## CALYO in No. 107
DFT (r2SCAN) results
ε_s: 24
experimental value: CaYAlO4 (phase not stated): static permittivity = 20 (77 K, at 5 GHz)

## AgRuF₇ (silver ruthenium fluoride) in No. 14
r2SCAN+rVV10 and HSE06 results
highest polar LO phonon frequency: 729 cm^-1

## Cl₂Hg₂P in No. 12
r2SCAN and r2SCAN+rVV10 results
ε_∞: 6.32
lattice contribution to the static dielectric constant: 16.5
refr. index: 2.51
Δn: 0.137
sub-bandgap reflectance: 0.186
electronic dipole polarizability: 18.0 Å³ per formula unit

## Ag₂SnTe₃ (silver tin telluride) in No. 36, evaluated at temperature T = 300 K
r2SCAN+rVV10 results
intragranular κ_lat along the a axis (grain size 100 nm): 0.48 W/m·K
b-axis κ_ph within one 100 nm crystallite: 0.44 W/m·K
κ_L along c in a single 100 nm grain: 0.53 W/m·K

## Ag₂SSe₃Y₂ in No. 8, evaluated at temperature T = 300 K
DFT (r2SCAN) results
median mean free path of heat carriers: 22 nm
median speed of heat-carrying phonons: 1.9 km s⁻¹
κ-weighted median phonon relaxation time: 12 ps

## AgAsF₇ in No. 74
r2SCAN and HSE06 results
ε_∞: 2.36
refr. index: 1.54
Δn: 0.377
sub-bandgap reflectance: 0.045
electronic dipole polarizability: 10.3 Å³ per formula unit
highest polar LO phonon frequency: 774 cm^-1

## CuGeS₇Y₃ in No. 173
DFT (r2SCAN) results
wavenumber shift per unit pressure of the highest-lying mode: 9.7 cm-1/GPa
Grüneisen constant of the highest-frequency vibration: 1.42
minimum phonon Gruneisen parameter with a low-frequency cutoff of 50 cm-1: -0.35
volumetric elastic modulus: 63 GPa

## MgTi₂O₄ (magnesium titanium oxide) in No. 74
r2SCAN+U results
root mean square displacement (RMSD) of Mg along the crystallographic a axis at 298 K: 0.078 Å
rms displacement u_rms of Mg along [010] at T = 298 K: 0.075 Å
rms thermal displacement of Mg atoms parallel to c at 298 K: 0.070 Å
root mean square displacement (RMSD) of Ti along the crystallographic a axis at 298 K: 0.078 Å
rms displacement u_rms of Ti along [010] at T = 298 K: 0.073 Å
rms thermal displacement of Ti atoms parallel to c at 298 K: 0.061 Å